[PBEsol] CdSiAsN [I212121]: average distance d_avg from N to the 4 nearest atoms = 2.157 Å
[r²SCAN] Zr3Ti6C2N [C2/m]: average distance d_avg from N to the 4 nearest atoms = 2.062 Å, average distance d_avg from C to the 4 nearest atoms = 2.085 Å
[r²SCAN] In2Ga2PSbN2 [Pm]: average distance d_avg from N to the 4 nearest atoms = 2.137 Å
[r²SCAN] Zr3Ti6CN2 [C2/m]: average distance d_avg from N to the 4 nearest atoms = 2.055 Å, average distance d_avg from C to the 4 nearest atoms = 2.077 Å